[r2SCAN meta-GGA] In₃AlP₂Sb₂ (Amm2, no. 38): electron effective mass m* = 0.06 m0